GGA-PBEsol gives the W_{Rh}× defect (next to 4 Co, 4 Rh and 4 Ti) in Co₃Rh₃WTi [P-4m2, tetragonal] (32-atom host supercell) a density of states within about 0.4 eV of the Fermi energy of 0.884 states/eV per atom.

MS-B86bl gives gamma-Nb₄N₃ a density of states within about 0.4 eV of the Fermi energy of 0.392 states/eV per atom.

GGA-PBEsol gives the Auᵢ× defect in Au₂YSi₂ [I4/mmm, tetragonal] (25-atom host supercell) a density of states within about 0.4 eV of the Fermi energy of 0.277 states/eV per atom.

SCAN gives the Zr_{Ta} defect in AlTa₂C MAX phase (25% Zr substitution) a density of states within about 0.4 eV of the Fermi energy of 0.314 states/eV per atom.

WC gives Cu3Au-type Pt₃Ti a density of states within about 0.4 eV of the Fermi energy of 0.769 states/eV per atom.

GGA-PBEsol gives the Scᵢ× defect in PtScGe [Pnma, orthorhombic] (24-atom host supercell) (remark: doubtful: the cell, or its vacuum, may be too small for this result) a density of states within about 0.4 eV of the Fermi energy of 0.406 states/eV per atom.

HSE06+D3(BJ) gives the Bi_{V} defect (next to 6 S) in VMoS₃Se [P3m1, trigonal] (sublattice concentration 1/6) a density of states within about 0.4 eV of the Fermi energy of 0.066 states/eV per atom, a spin polarization near E_F of 20.36 %, a cell spin magnetic moment of 4.938 μ_B and a maximum atom-resolved spin moment of 1.071 μ_B.

r²SCAN gives InAl₄Cu₃Ni₂ [Cm, monoclinic] a density of states within about 0.4 eV of the Fermi energy of 0.285 states/eV per atom and a Ni₂Cu₃Al₅–Ni₂Cu₃In₅ mixing energy (Cm endmembers as reference) of 54.92 meV per atom.

BEEF-vdW gives the Mn_{Cr} defect (site 2 of 4) in Nb₂Cr₂C₃Si [P3m1, trigonal] (25% Mn substitution) a density of states within about 0.4 eV of the Fermi energy of 0.583 states/eV per atom, a spin polarization near E_F of 22.96 %, a cell spin magnetic moment of 8.004 μ_B and a maximum atom-resolved spin moment of 2.526 μ_B.

GGA-PBEsol predicts that the Co_{Pt} defect (next to 4 Cu and 8 Pt) in CuPt₆W [P4/mmm, tetragonal] (sublattice concentration 1/24) has a density of states within about 0.4 eV of the Fermi energy of 0.739 states/eV per atom, a spin polarization near E_F of -13.39 %, a cell spin magnetic moment of 2.432 μ_B and a maximum atom-resolved spin moment of 1.869 μ_B.

OFR2 gives the Pb_{In} defect in SnInSb [P3m1, trigonal] (sublattice concentration 1/9) (remark: doubtful) a density of states within about 0.4 eV of the Fermi energy of 0.498 states/eV per atom.

HSE predicts that the Va_{W}× defect (site 3 of 4) in MoW₄TaN₆ [P3m1, trigonal] (48-atom host supercell) has a density of states within about 0.4 eV of the Fermi energy of 0.458 states/eV per atom.

GGA-PBEsol gives Al₇MgBa₂ [P-4m2, tetragonal] a density of states within about 0.4 eV of the Fermi energy of 0.301 states/eV per atom.

GGA-PBEsol predicts that a neutral Si vacancy (3-fold site) in ScCoTiSi2 [C2/m] (30-atom cell) has a density of states within about 0.4 eV of the Fermi energy of 0.733 states/eV per atom.

LDA predicts that the Al_{Co} defect in CoCr₂ [I4/mmm, tetragonal] (sublattice concentration 1/9) has a density of states within about 0.4 eV of the Fermi energy of 1.034 states/eV per atom.

HSE predicts that the Zr_{Nb} defect in Co₅Nb [F-43m, cubic] (sublattice concentration 1/4) (remark: doubtful: the cells may be in different spin or electronic states, so their differences needn't come from the stated change) has a density of states within about 0.4 eV of the Fermi energy of 0.337 states/eV per atom, a spin polarization near E_F of -5.11 %, a cell spin magnetic moment of 32.78 μ_B and a maximum atom-resolved spin moment of 2.038 μ_B.